Simulation summary

Ca2BiO2(AsO4) [Cmc2_1] | HSE06 hybrid DFT | formation energy: -2.16 eV per atom
TiVO3 [R-3] | r²SCAN+U | formation energy: -2.90 eV per atom
TmCrO3 [Pnma] | r²SCAN+U | formation energy: -3.29 eV per atom
WTeSe [P-3m1] | r²SCAN+rVV10 | formation energy: -0.30 eV per atom
In3Se4 [P-43m] | r²SCAN+rVV10 | formation energy: -0.57 eV per atom
ludwigite-type Ni2AlO2(BO3) | r²SCAN+U | formation energy: -2.27 eV per atom
boron monosulfide [R3m] | HSE06+D3 | formation energy: -0.50 eV per atom
Pb4SnTe5 [R-3m] | r²SCANh | formation energy: -0.47 eV per atom
Zr2CdN [P6_3/mmc] | r2SCAN meta-GGA | formation energy: -1.07 eV per atom
Ag2MgSiSeS3 [Cm] | r2SCAN meta-GGA | formation energy: -0.72 eV per atom
Mg3Hg2Se5 [I-4m2] | r2SCAN meta-GGA | formation energy: -0.98 eV per atom
Ta8W [I4/mmm] | r²SCAN+rVV10 | formation energy: -0.02 eV per atom